Simulation summary

Compound & Symmetry & Case & Functional & Cleaving energy [J/m2] \\
\hline
TiSn$_{2}$S$_{6}$ & P$\bar{3}$1m, #162 & two-dimensional structure, 2 layers & r²SCAN+D3(BJ) & 0.30 \\
PVS$_{4}$ & C2/m, #12 & two-dimensional structure, 1 layer & rVV10 & 0.36 \\